Computed values

compound	case	functional	remark	result
amorphous oxide with a metal composition of In:Ga:Zn = 4:1:1	O atom (bonded to 3 In; 3.79 Å from the defect) at an O vacancy holding one H (charge +1; as H on metal; the missing O was bonded to 3 In; nearest metals In at 2.1 Å, In at 2.2 Å, In at 2.9 Å, In at 3.7 Å and In at 3.7 Å)	LAK on r2SCAN geometries	such values missed their lab check; a learned potential made the glass	C_Q(¹⁷O) 4.99 MHz
In-Zn-O in the amorphous phase (In:Zn at. ratio 1:1)	O atom (bonded to 2 In and 2 Zn; 3.68 Å from the defect) at an O vacancy (charge +2; the missing O was bonded to 1 In and 3 Zn; nearest metals In at 1.9 Å, Zn at 2.2 Å, Zn at 2.6 Å, Zn at 3.0 Å and Zn at 3.3 Å)	LAK on r2SCAN geometries	such values missed their lab check; a learned potential made the glass; includes a lasting rearrangement of the glass	C_Q(¹⁷O) -1.45 MHz
Ga-Zn-O in the amorphous phase (Ga:Zn at. ratio 1:1)	O atom (neighbours Ga at 1.88 Å (which has 4 O), Zn at 1.95 Å (4 O), Zn at 2.08 Å (4 O), Zn at 2.14 Å (4 O); 2.4 Å from the defect) at interstitial H (charge -1; as H on metal; nearest metals Zn at 1.6 Å, Zn at 1.8 Å, Ga at 3.1 Å, Ga at 3.1 Å and Zn at 3.3 Å)	r2SCAN	such values missed their lab check; a learned potential made the glass; usually not the lowest form at this charge	C_Q(¹⁷O) 3.55 MHz; electric field gradient asymmetry parameter 0.55
Ga-Zn-O in the amorphous phase (Ga:Zn at. ratio 1:2)	O atom (bonded to 2 Ga and 1 Zn; 3.85 Å from the defect) at interstitial H (charge -1; as H on metal; nearest metals Zn at 1.6 Å, Zn at 1.7 Å, Zn at 2.0 Å, Zn at 2.7 Å and Zn at 3.4 Å)	HSE06 on r2SCAN geometries	such values missed their lab check; a learned potential made the glass; usually not the lowest form at this charge	C_Q(¹⁷O) 5.97 MHz
amorphous In-Ga-Zn oxide (In:Ga:Zn = 10:1:1)	O atom (bonded to 3 In; 2.62 Å from the defect) at interstitial H (charge -1; as H on metal; nearest metals In at 1.7 Å, In at 2.0 Å, In at 3.1 Å, In at 3.5 Å and Ga at 3.7 Å)	HSE06 on r2SCAN geometries	such values missed their lab check; a learned potential made the glass; usually not the lowest form at this charge	C_Q(¹⁷O) 3.65 MHz
amorphous Ga-Zn oxide (Ga:Zn = 1:5)	O atom (bonded to 1 Ga and 3 Zn; 3.94 Å from the defect) at interstitial H (charge -1; as a hydroxyl; nearest metals Zn at 2.3 Å, Zn at 2.3 Å, Ga at 2.4 Å, Zn at 2.4 Å and Zn at 2.6 Å)	LAK on r2SCAN geometries	such values missed their lab check; a learned potential made the glass; it may ionize in a larger cell; metals trap two of the electrons, and in HSE06 such forms are almost never as stable as charge +1	C_Q(¹⁷O) -2.57 MHz
amorphous In-Zn oxide (In:Zn = 1:5)	O atom (bonded to 4 Zn; 3.77 Å from the defect) at interstitial H (charge -1; as a hydroxyl; nearest metals Zn at 2.4 Å, Zn at 2.4 Å, In at 2.6 Å, Zn at 2.7 Å and In at 2.9 Å)	HSE06 on r2SCAN geometries	such values missed their lab check; a learned potential made the glass; it may ionize in a larger cell; metals trap two of the electrons, and in HSE06 such forms are almost never as stable as charge +1	C_Q(¹⁷O) 1.27 MHz
amorphous In-Zn oxide (In:Zn = 1:2)	O atom (bonded to 4 Zn; 3.34 Å from the defect) at an O vacancy with one H 4.2 Å away (charge -1; as H on metal; the missing O was bonded to 2 In and 2 Zn; the metals nearest to the vacant site are In at 1.6 Å, Zn at 2.0 Å, Zn at 2.5 Å, In at 3.1 Å and Zn at 3.3 Å)	LAK on r2SCAN geometries	such values missed their lab check; a learned potential made the glass; it may ionize in a larger cell; metals trap two of the electrons, and in HSE06 such forms are almost never as stable as charge +1	C_Q(¹⁷O) -3.41 MHz
amorphous oxide with a metal composition of In:Ga:Zn = 5:1:6	O atom (bonded to 2 In, 1 Ga and 1 Zn at 1.84 to 2.22 Å), quenched, defect-free, sample ID 6	r2SCAN with semicore states	such values missed their lab check; a learned potential made the glass	C_Q(¹⁷O) -3.23 MHz
Ga2O3 with an amorphous structure	O atom (bonded to 3 Ga; 3.48 Å from the defect) at interstitial H (charge -1; as a hydroxyl; nearest metals Ga at 2.5 Å, Ga at 2.5 Å, Ga at 2.8 Å, Ga at 2.9 Å and Ga at 3.1 Å)	HSE06 on r2SCAN geometries	such values missed their lab check; a learned potential made the glass; metals trap two of the electrons	C_Q(¹⁷O) 4.75 MHz
Ga-Zn-O in the amorphous phase (Ga:Zn at. ratio 2:1)	O atom (bonded to 2 Ga and 1 Zn; 2.80 Å from the defect) at interstitial H (charge +1; as a hydroxyl; nearest metals Ga at 2.2 Å, Ga at 2.4 Å, Ga at 2.6 Å, Ga at 3.1 Å and Zn at 3.3 Å)	LAK on r2SCAN geometries	such values missed their lab check; a learned potential made the glass	C_Q(¹⁷O) 4.04 MHz
amorphous oxide with a metal composition of In:Ga:Zn = 5:1:3	O atom (bonded to 1 In, 1 Ga and 1 Zn at 1.82 to 2.17 Å) (the lower in coupling of 2 such), quenched, defect-free, sample ID 6	LAK on r2SCAN geometries	such values missed their lab check; a learned potential made the glass	C_Q(¹⁷O) 5.12 MHz
amorphous oxide with a metal composition of In:Ga:Zn = 2:1:3	O atom (bonded to 4 Zn; 3.02 Å from the defect) at an O vacancy holding one H (charge +1; as H on metal; the missing O was bonded to 1 In, 1 Ga and 2 Zn; nearest metals Zn at 1.8 Å, Zn at 1.9 Å, In at 2.2 Å, Ga at 2.3 Å and Zn at 3.4 Å)	LAK on r2SCAN geometries	such values missed their lab check; a learned potential made the glass	C_Q(¹⁷O) -2.31 MHz
amorphous oxide with a metal composition of In:Ga:Zn = 2:1:2	O atom (bonded to 4 Zn; 3.59 Å from the defect) at an O vacancy (charge 0; the missing O was bonded to 1 Ga and 3 Zn; nearest metals Zn at 1.2 Å, Ga at 1.9 Å, Zn at 2.3 Å, Zn at 2.6 Å and Zn at 3.6 Å)	HSE06 on r2SCAN geometries	such values missed their lab check; a learned potential made the glass	C_Q(¹⁷O) -1.87 MHz
In-Ga-O in the amorphous phase (In:Ga at. ratio 1:5)	O atom (bonded to 1 In and 2 Ga at 1.84 to 2.15 Å), quenched, defect-free, sample ID 3	LAK on r2SCAN geometries	such values missed their lab check; a learned potential made the glass	C_Q(¹⁷O) 5.14 MHz
amorphous oxide with a metal composition of In:Ga:Zn = 1:4:1	O atom (bonded to 1 In, 2 Ga and 1 Zn; 3.68 Å from the defect) at an O vacancy (charge +2; the missing O was bonded to 2 Ga and 1 Zn; nearest metals Ga at 2.0 Å, Ga at 2.3 Å, Ga at 2.6 Å, Zn at 2.7 Å and In at 3.4 Å)	HSE06 on r2SCAN geometries	such values missed their lab check; a learned potential made the glass; includes a lasting rearrangement of the glass	C_Q(¹⁷O) -2.33 MHz
amorphous In-Ga oxide (In:Ga = 1:2)	O atom (of a hydroxyl; neighbours Ga at 2.09 Å (which has 5 O), In at 2.23 Å (5 O), In at 2.35 Å (6 O); H at 1.007 Å; 1.01 Å from the defect) at interstitial H (charge +1; as a hydroxyl; nearest metals Ga at 2.3 Å, In at 2.4 Å, In at 2.6 Å, Ga at 2.7 Å and In at 2.9 Å)	r2SCAN	such values missed their lab check; a learned potential made the glass; the sign means little, as η is near 1	C_Q(¹⁷O) -2.96 MHz; electric field gradient asymmetry parameter 0.91
amorphous oxide with a metal composition of In:Ga:Zn = 3:1:1	O atom (bonded to 1 In and 2 Ga; 3.92 Å from the defect) at an O vacancy (charge +2; the missing O was bonded to 2 In and 1 Ga; nearest metals Ga at 2.1 Å, In at 2.2 Å, In at 2.3 Å, In at 3.2 Å and Zn at 3.3 Å)	r2SCAN	such values missed their lab check; a learned potential made the glass; includes a lasting rearrangement of the glass	C_Q(¹⁷O) 4.59 MHz; electric field gradient asymmetry parameter 0.16
In-Zn-O in the amorphous phase (In:Zn at. ratio 5:1)	O atom (bonded to 4 In; 3.54 Å from the defect) at an O vacancy with one H 3.4 Å away (charge -1; as H on metal; the missing O was bonded to 3 In and 1 Zn; the metals nearest to the vacant site are In at 1.7 Å, In at 2.0 Å, In at 2.4 Å, In at 2.5 Å and Zn at 3.7 Å)	r2SCAN	such values missed their lab check; a learned potential made the glass; the structure isn't a minimum in HSE06; it may ionize in a larger cell; metals trap two of the electrons, and in HSE06 such forms are almost never as stable as charge +1	C_Q(¹⁷O) 3.18 MHz; electric field gradient asymmetry parameter 0.27
In-Zn-O in the amorphous phase (In:Zn at. ratio 2:1)	O atom (bonded to 2 In and 2 Zn; 3.01 Å from the defect) at an O vacancy holding one H (charge -1; as H on metal; the missing O was bonded to 2 In and 2 Zn; nearest metals Zn at 1.8 Å, In at 1.8 Å, Zn at 2.3 Å, In at 2.3 Å and Zn at 3.3 Å)	HSE06 on r2SCAN geometries	such values missed their lab check; a learned potential made the glass; the structure isn't a minimum in HSE06; it may ionize in a larger cell; metals trap two of the electrons, and in HSE06 such forms are almost never as stable as charge +1	C_Q(¹⁷O) 2.84 MHz
amorphous In-Ga-Zn oxide (In:Ga:Zn = 1:3:6)	O atom (bonded to 2 Ga and 1 Zn; 3.13 Å from the defect) at an O vacancy holding one H (charge -1; as H on metal; the missing O was bonded to 2 Ga and 2 Zn; nearest metals Zn at 1.8 Å, Zn at 2.2 Å, Ga at 2.7 Å, Ga at 3.1 Å and Ga at 3.4 Å)	HSE06 on r2SCAN geometries	such values missed their lab check; a learned potential made the glass; it may ionize in a larger cell; metals trap two of the electrons, and in HSE06 such forms are almost never as stable as charge +1	C_Q(¹⁷O) 5.14 MHz
In-Ga-O in the amorphous phase (In:Ga at. ratio 1:1)	O atom (bonded to 2 In and 2 Ga; 2.72 Å from the defect) at an O vacancy (charge +2; the missing O was bonded to 3 In; nearest metals In at 2.7 Å, In at 2.7 Å, Ga at 2.8 Å, In at 2.9 Å and In at 3.2 Å)	LAK on r2SCAN geometries	such values missed their lab check; a learned potential made the glass	C_Q(¹⁷O) 3.19 MHz
amorphous In-Ga oxide (In:Ga = 2:1)	O atom (bonded to 4 In; 3.19 Å from the defect) at an O vacancy (charge +2; the missing O was bonded to 2 In and 1 Ga; nearest metals Ga at 2.0 Å, In at 2.3 Å, In at 2.5 Å, Ga at 2.7 Å and In at 3.0 Å)	LAK on r2SCAN geometries	such values missed their lab check; a learned potential made the glass	C_Q(¹⁷O) -2.10 MHz
amorphous oxide with a metal composition of In:Ga:Zn = 2:3:1	O atom (bonded to 1 In and 3 Ga; 2.90 Å from the defect) at an O vacancy with one H 2.9 Å away (charge -1; as H on metal; the missing O was bonded to 1 In and 2 Ga; the metals nearest to the vacant site are Ga at 1.4 Å, Ga at 1.6 Å, In at 2.2 Å, Ga at 2.8 Å and Ga at 3.5 Å)	HSE06 on r2SCAN geometries	such values missed their lab check; a learned potential made the glass; metals trap two of the electrons, and in HSE06 such forms are almost never as stable as charge +1	C_Q(¹⁷O) 3.45 MHz
amorphous oxide with a metal composition of In:Ga:Zn = 1:2:1	O atom (bonded to 1 In, 1 Ga and 1 Zn; 2.70 Å from the defect) at interstitial H (charge -1; as a hydroxyl; nearest metals Ga at 2.4 Å, Ga at 2.5 Å, In at 3.1 Å, Ga at 3.3 Å and Ga at 3.3 Å)	LAK on r2SCAN geometries	such values missed their lab check; a learned potential made the glass; metals trap two of the electrons, and in HSE06 such forms are almost never as stable as charge +1; includes a lasting rearrangement of the glass	C_Q(¹⁷O) 3.95 MHz
amorphous oxide with a metal composition of In:Ga:Zn = 1:1:2	O atom (bonded to 4 Zn; 2.97 Å from the defect) at an O vacancy holding two H (charge +2; as one H on metal and a hydroxyl; the missing O was bonded to 1 In, 1 Ga and 2 Zn; nearest metals Zn at 2.0 Å, Zn at 2.0 Å, In at 2.2 Å, Ga at 2.4 Å and Zn at 3.4 Å)	HSE06 on r2SCAN geometries	such values missed their lab check; a learned potential made the glass	C_Q(¹⁷O) -0.87 MHz
In2O3 with an amorphous structure	O atom (bonded to 4 In; 3.28 Å from the defect) at interstitial H (charge -1; as a hydroxyl; nearest metals In at 2.6 Å, In at 2.7 Å, In at 2.9 Å, In at 3.2 Å and In at 3.2 Å)	LAK on r2SCAN geometries	such values missed their lab check; a learned potential made the glass; metals trap two of the electrons, and in HSE06 such forms are almost never as stable as charge +1; includes a lasting rearrangement of the glass	C_Q(¹⁷O) 2.07 MHz
In-Ga-O in the amorphous phase (In:Ga at. ratio 3:1)	O atom (bonded to 3 In and 1 Ga; 2.67 Å from the defect) at an O vacancy holding one H (charge +1; as H on metal; the missing O was bonded to 3 In and 1 Ga; nearest metals In at 2.1 Å, In at 2.1 Å, Ga at 2.4 Å, In at 2.6 Å and In at 3.6 Å)	LAK on r2SCAN geometries	such values missed their lab check; a learned potential made the glass	C_Q(¹⁷O) 4.35 MHz
amorphous oxide with a metal composition of In:Ga:Zn = 2:1:1	O atom (neighbours Zn at 1.90 Å (which has 3 O), In at 2.11 Å (6 O), In at 2.16 Å (3 O); 2.75 Å from the defect) at an O vacancy with one H 2.3 Å away (charge -1; as H on metal; the missing O was bonded to 1 In, 1 Ga and 1 Zn; the metals nearest to the vacant site are Ga at 1.6 Å, In at 1.8 Å, Zn at 2.6 Å, Zn at 2.9 Å and Ga at 3.4 Å)	HSE06 on r2SCAN geometries	such values missed their lab check; a learned potential made the glass; metals trap two of the electrons, and in HSE06 such forms are almost never as stable as charge +1	C_Q(¹⁷O) 4.73 MHz; electric field gradient asymmetry parameter 0.57
amorphous oxide with a metal composition of In:Ga:Zn = 3:1:2	O atom (bonded to 2 In, 1 Ga and 1 Zn; to 3 In and 1 Ga without the defect; 2.16 Å from the defect) at an O vacancy with one H 3.6 Å away (charge -1; as H on metal; the missing O was bonded to 3 In and 1 Ga; the metals nearest to the vacant site are Zn at 1.5 Å, Ga at 1.6 Å, In at 2.5 Å, Zn at 2.8 Å and Zn at 3.5 Å)	r2SCAN	such values missed their lab check; a learned potential made the glass; it may ionize in a larger cell; metals trap two of the electrons, and in HSE06 such forms are almost never as stable as charge +1	C_Q(¹⁷O) 3.54 MHz; electric field gradient asymmetry parameter 0.52